First-principles data

Calculations on the point defect Ni_{Au} (10-fold site) in MgAu5As (P4/mmm, tetragonal) (sublattice concentration 1/20) with PBEsol yield a DOS near EF (about ±0.4 eV) of 0.368 states/eV per atom. Calculations on the neutral point defect H_{i} in SrAuZnGa2 (I-4m2, tetragonal) (calculated in a cell of 25 atoms) with r²SCAN+SOC yield a DOS near EF (about ±0.4 eV) of 0.377 states/eV per atom. Calculations on the neutral point defect V_{O} in Pd6BiO8 (Fm-3m, cubic) (calculated in a cell of 30 atoms) with HSE06 yield a DOS near EF (about ±0.4 eV) of 0.166 states/eV per atom. With rVV10, we obtain for TaPt3Se8 (P-3m1, trigonal) a DOS near EF (about ±0.4 eV) of 0.334 states/eV per atom. With PBEsol, we obtain for Ti substituting for Sn in A15 Mo3Sn (Pm-3n) (1 in 8) a DOS near EF (about ±0.4 eV) of 0.596 states/eV per atom. Calculations on the point defect Hf_{Ti} (next to 1 C and 5 O) in Ti4CO5 (P-1, triclinic) (sublattice concentration 1/12) with PBEsol yield a DOS near EF (about ±0.4 eV) of 0.372 states/eV per atom. Calculations on the point defect Zn_{Ru} in L21 NbRu2Al (sublattice concentration 1/16) with HSE12s yield a DOS near EF (about ±0.4 eV) of 0.073 states/eV per atom. With HSE06, we obtain for Ca3YAl8 (P3m1) a DOS near EF (about ±0.4 eV) of 0.436 states/eV per atom. With r2SCAN, we obtain for the point defect Ca_{Pd} in fcc palladium (sublattice concentration 1/27) a DOS near EF (about ±0.4 eV) of 1.544 states/eV per atom. Calculations on Hf4MnRh3 (P4/mmm, tetragonal) with BEEF-vdW yield a DOS near EF (about ±0.4 eV) of 0.700 states/eV per atom. With PBEsol, we obtain for the point defect Au_{Ag} (site 5 of 5) in Co4Ag5Cu3 (P3m1, trigonal) (5% Au-doped) a DOS near EF (about ±0.4 eV) of 0.731 states/eV per atom, a spin polarisation of the electronic states near the Fermi level of -52.06 %, a net spin magnetisation per cell of 26.73 μ_B and a largest atomic spin magnetic moment of 1.784 μ_B. With PBEsol, we obtain for the point defect Al_{Ni} in NiZrGeAs (P4/nmm, tetragonal) (sublattice concentration 1/8) a DOS near EF (about ±0.4 eV) of 0.479 states/eV per atom.